Computed values

SevenNet-l3i5 (machine-learned potential) run on MnCoPtAl in F4̄3m, -0.5% biaxial strain in the (110) plane finished: volume = 13 Å^3/atom
PBEsol run on PbSnZn2Se4 in R3m finished: formation energy per atom = -0.4 eV per atom